| crystal | symmetry | method | result |
|---|---|---|---|
| cubic TiMnNiAl | F-43m | r²SCAN | shear modulus 120 GPa; Young's modulus of elasticity 297 GPa; Poisson's ratio ν 0.24; ρ 6.30 g/cm³; B 188 GPa; universal elastic anisotropy index 0.01 |
| orthorhombic Ti$_2$Ga$_3$Al | Cmmm | r²SCAN | average Bader volume of Ti 11.6 Å³; average Bader volume of Ga 18.6 Å³; average Bader volume of Al 13.6 Å³ |